{"compound": "Zr3TiSe2Te6", "space_group": "P2/m", "system": "(001) in-plane biaxial strain of -1%", "method": "rVV10", "volume per atom [Å^3/atom]": 29.0}
{"compound": "Ti2SiGeO8", "space_group": "I-4m2", "method": "r2SCAN", "remark": "doubtful", "directional harmonic mean hole mass ⟨1/mh*⟩⁻¹ [m_0]": 1.927}
{"compound": "Li2InGaTe4", "space_group": "I-42m", "method": "PBEsol", "volume per atom [Å^3/atom]": 30.5}
{"compound": "CsIF6 (cesium hexafluoroiodate(V))", "space_group": "R-3", "method": "SevenNet-0 (machine-learned potential)", "formation energy from the elements [eV per atom]": -1.93}